Task: estimate the rev-vdW-DF2 result for the band of the antisymmetric C-H stretch of CH3 bonded to N (the lower in wavenumber of 2 such; one mode per cell) at the reacting site after the step SiMe3(NMe2) → SiMe3* + NMe2* on bare monoclinic HfO2(-111) (1.3 nm² cell) (remark: the product may have lower forms).
Answer: mean length of the stretching bonds 1.108 Å

Q: What does r2SCAN give for a free-standing [110] NW (diameter 0.63 nm) of cubic elemental tantalum (Im-3m) (8 atoms per unit cell, T = 300 K, transport along the wire axis) (remark: not checked against measurements; magnetic here, unlike the bulk, perhaps spuriously; functionals differ widely on its moments; its moments gain little, and may vanish with more k-points; very sensitive to the Fermi level)?
A: The ballistic conductance (Fermi level shifted by -0.2 eV) is 4.68 G₀, the ballistic conductance (Fermi level shifted by -0.1 eV) is 4.54 G₀, the ballistic conductance (Fermi level shifted by +0.1 eV) is 3.02 G₀ and the ballistic conductance (Fermi level shifted by +0.2 eV) is 4.89 G₀.

Q: What does r²SCAN molecular dynamics give for the recoil ejection of F from the surface of α-quartz SiO2(0001) with 9.7 geminal silanols per nm², then modified (added HF: 0.7 per nm²) (kick along the outward normal to the F atom, which has 1 F-Si bond to the surface and lies 2.44 Å below the highest atom, 1.44 nm² cell at 0 K, one trajectory after a recoil of 10.22 eV)?
A: The kinetic energy of the F along the normal (at 5.39 fs) is 9.00 eV, the kinetic energy of the F along the normal (at 11.33 fs) is 6.73 eV, the kinetic energy of the F along the normal (at 16.97 fs) is 5.00 eV, the kinetic energy of the F along the normal (at 25.81 fs) is 3.27 eV, the kinetic energy of the F along the normal (at 34.54 fs) is 2.38 eV and the kinetic energy of the F along the normal (at 45.2 fs) is 1.88 eV.

Q: What does r2SCAN give for interfacial Mn in the Ru(0001)/N-TiN(111) coincidence interface (N-terminated TiN) (solute coverage 1 atom per 1.01 nm², 16:13 coincidence cell, 13.9° rotation, TiN strained 0.3% and 0.3%) (remark: not checked against measurements; an idealized interface, with no sites tried inside the TiN)?
A: The segregation energy from a substitutional site in bulk Ru (negative if bound) (most stable site) is -1.06 eV.

Q: What does CCSD(T)//ωB97X-D3(BJ) give for HfCl3(NH3)(g) dissociating to HfCl3(g) and NH3(g) (remark: not checked against measurements)?
A: The bond dissociation energy at 0 K is 1.00 eV.

Q: What does PBEsol on rescaled r²SCAN geometries give for a free-standing 0.32 nm thick (001) film of RhSi (Pnma) (4 atomic layers, both faces Si-terminated and cut 0.93 Å above the next Rh layer, 300 K, current along [100]) (remark: not checked against measurements; the relaxation wasn't fully converged; functionals differ widely on its moments)?
A: The ballistic conductance per width (Fermi level shifted by -0.2 eV) is 2.06 G₀/nm, the ballistic conductance per width (Fermi level shifted by -0.1 eV) is 3.83 G₀/nm, the ballistic conductance per width (Fermi level shifted by +0.1 eV) is 4.55 G₀/nm and the ballistic conductance per width (Fermi level shifted by +0.2 eV) is 3.75 G₀/nm.

Q: What does LAK on r²SCAN geometries give for a Zn atom (neighbours O at 1.90, 1.92, 2.00 and 2.23 Å; H at 1.76 Å; nearest metal Zn at 2.82 Å; 1.76 Å from the defect) at interstitial H (charge 0; as H on metal; nearest metals Zn at 1.7 Å, Zn at 1.8 Å, Ga at 2.9 Å, Ga at 3.0 Å and In at 3.1 Å) in non-crystalline In–Ga–Zn oxide with [In]:[Ga]:[Zn] = 1:4:1 (remark: a learned potential made the glass; the structure isn't a minimum in HSE06; the isotropic part lacks core polarization; this form is never the stable one in HSE06)?
A: The isotropic ⁶⁷Zn hyperfine coupling is -46.5 MHz, the principal ⁶⁷Zn hyperfine value (smallest in size) is -28.2 MHz, the principal ⁶⁷Zn hyperfine value (middle in size) is -49.6 MHz and the principal ⁶⁷Zn hyperfine value (largest in size) is -61.7 MHz.

Task: estimate the ωB97M-V//ωB97X-D3(BJ) result for gaseous P(OH)3 (name: trihydroxyphosphine).
Answer: O 2p share of the orbital emptied by vertical ionization 37 %, P 3p share of the orbital emptied by vertical ionization 32 %, P 3s share of the orbital emptied by vertical ionization 23 % and root-mean-square radius of the orbital emptied by vertical ionization 1.6 Å

Q: What does r²SCAN+rVV10 give for polar orthorhombic (Pca21) HfO2 with Al on 3.12% of the cation sites and Ta on 3.12% of the cation sites (stress-free, one quasi-random Hf30AlTaO64 cell, single domain, axis 1 the long one and 3 along the polarization as counted from fluorite) (remark: not checked against measurements)?
A: The piezoelectric constant d33 is -2.0 pm/V, the piezoelectric constant d31 is -3.9 pm/V, the piezoelectric constant d32 is -1.8 pm/V, the piezoelectric constant d15 is -3.4 pm/V, the piezoelectric constant d24 is 6.7 pm/V and the piezoelectric constant d33,f of a clamped film (along c) is -3.64 pm/V.

Q: What does ωB97M-V//ωB97X-D3(BJ) give for the gas-phase dissociation HfMeF⁺ → HfMe + F⁺ (remark: not checked against measurements)?
A: The dissociation energy at 0 K is 17.23 eV.

Task: estimate the r²SCAN+rVV10 result for zinc blende GaN co-doped with 25% Mg and 12.5% Ta on the cation sites (fully relaxed Ga30Mg12Ta6N48 supercell, one special quasi-random structure).
Answer: effective coordination number of N 3.8 and mean bond length of N 1.973 Å

Q: What does PBEsol ΔSCF on r²SCAN+rVV10 geometries give for a C atom (bonded to 3 H and S; one of 2 alike) of gaseous dimethyl sulfide (Me2S) (isolated-molecule calculation)?
A: The core-level C 1s binding energy (from the vacuum level, calibrated to one measured line) is 291.23 eV and the core-level C 1s binding-energy shift (relative to C bonded to 4 H in gaseous CH4) is 0.39 eV.

Task: estimate the r2SCAN result for an In atom (bonded to 6 O; 3.91 Å from the defect) at an O vacancy (charge 0; the missing O was bonded to 2 In and 1 Zn; nearest metals In at 1.7 Å, In at 1.9 Å, Zn at 2.1 Å, In at 3.4 Å and In at 3.5 Å) in non-crystalline In–Ga–Zn oxide with [In]:[Ga]:[Zn] = 10:1:1 (remark: such values missed their lab check, which had only other elements; a learned potential made the glass; it may ionize in a larger cell).
Answer: quadrupole coupling C_Q of ¹¹⁵In 242 MHz and field-gradient asymmetry η 0.53

Q: What does harmonic transition-state theory on r²SCAN+rVV10//rev-vdW-DF2 give for the dissociation of adsorbed WO2Br2 into adsorbed WOBr2 and O on W(110) (remark: the same calculation in rev-vdW-DF2 missed its lab check on barriers; the barrier may be far too high, as the path may not begin at the reactant's lowest pose; no saddle, as the path falls straight to the products; further bonds break past the saddle)?
A: The log10 of the backward rate constant in s⁻¹ (300 °C, per site at unit coverages) is 5.7 and the log10 of the reaction probability per collision from the gas (300 °C) is 0.0.

Task: estimate the TASK on r²SCAN geometries result for Ge-site-doped SiGe (F-43m) with 7.3×10²⁰ Bi atoms per cm³ (3.12% of that sublattice) (long-range-ordered alloy, regularly spaced neutral dopants, constrained to the pristine r2SCAN cell, no SO coupling) (remark: not checked against measurements).
Answer: shift of the valence band edge on doping (aligned at the host's cores) -0.029 eV, spectral weight kept by the valence band edge 99 %, share of the valence band edge on Bi 2.5 %, shift of the conduction band edge on doping (aligned at the host's cores) -0.119 eV, spectral weight kept by the conduction band edge 84 % and share of the conduction band edge on Bi 6.9 %

Q: What does r²SCAN+rVV10 give for O3 on H-terminated Si0.5Ge0.5(100)-(2×1), with one H per dimer atom (adsorbed without dissociation, 0.82/nm²) (remark: one random arrangement of the alloy; at best metastable, as a reacted form is lower in r2SCAN+rVV10; a bond of the surface opens)?
A: The deformation energy of the surface is 2.11 eV, the deformation energy of the adsorbate is 2.06 eV, the interaction energy of the deformed adsorbate and surface is -7.29 eV, the nonlocal dispersion term of the adsorption energy is -0.16 eV, the zero-point energy change on adsorption is 0.04 eV and the highest harmonic wavenumber of the adsorbate is 908 cm-1.